| compound | space group | method | Sr-site Vzz [×10²¹ V/m²] | electric field gradient asymmetry η at the strontium nucleus | Sr quadrupolar coupling constant CQ (absolute value) [MHz] | max. NQR freq. (Sr) [MHz] | Al-site Vzz [×10²¹ V/m²] | electric field gradient asymmetry η at the aluminum nucleus |
|---|---|---|---|---|---|---|---|---|
| SrPt2AlSi | P4/nmm | r2SCAN | 2.75 | 0.00 | 20.3 | 3.38 | -0.74 | 0.00 |